DFT results

Q: What does DFT (r2SCAN) give for VMn$_{2}$B$_{4}$(112) (space group Immm, No. 71)?
A: The work function φ is 4.77 eV.

Q: What does r2SCAN+rVV10 give for cobalt diphosphide (space group P2$_{1}$/c, No. 14)?
A: The net spin moment is 0.00 μB per atom.

Q: What does r2SCAN+rVV10 give for CuMnTe$_{4}$ (space group P2$_{1}$/c, No. 14)?
A: The maximum local magnetic moment is 4.21 μ_B, the saturation magnetisation μ_0M_s is 0.32 T, the absolute value of the spin polarization at E$_{F}$ is 75 % and the energy by which FM order is favored over the best competing order is 7 meV per magnetic atom.

Task: estimate the DFT (r2SCAN) result for interstitial Zn in Nb3Te (space group Pm-3n).
Answer: insertion voltage for a single Zn atom -2.66 V, change in cell volume induced by one extra zinc atom 27.4 Å³ and M$_{tot}$(host cell + one Zn atom) − M$_{tot}$(host cell) 0.00 μ_B

Q: What does DFT (r2SCAN) give for Ag$_{16}$Mg$_{8}$Ga$_{7}$AlF$_{56}$ (space group C2/m, No. 12)?
A: The average volume per atom is 12.8 A^3/atom.

Task: estimate the r2SCAN+U result for Cr4Sn3(BP3O12)(PO4)5 (space group Cm).
Answer: K$_{0}$ 47 GPa

Q: What does DFT (r2SCAN) give for ScZr$_{3}$ (space group P6$_{3}$/mmc, No. 194)?
A: The elongation of the equilibrium crystal shape is 1.07, the particle flatness (Wulff model) is 1, the area fraction of the dominant facet family in the Wulff shape is 40.6 %, the area-weighted mean surface energy from the Wulff construction is 1.71 J/m2, the energy of formation for a particle 5 nanometres in size is 0.301 eV per atom and the degree of sphericity of the equilibrium crystal habit is 0.97.

Q: What does DFT (r2SCAN) give for the (20-21) surface of Pt3Be2 (space group P-3m1)?
A: The work function φ is 5.01 eV.